| formula | space group | functional | calculated bandgap energy [eV] |
|---|---|---|---|
| CoF9Rb3Zn2 | P-3m1 | HSE06 | 5.16 |